Simulation summary

DD-RSH-CAM predicts that a vanadium-on-Ga substitution in luzonite-type Ga₃AlAs₄ (chemically ordered alloy) has a distance from the V atom to its nearest neighbour, As (charge -1) of 2.53 Å and a displacement of the V atom from the lattice site (charge -1) of 0.16 Å.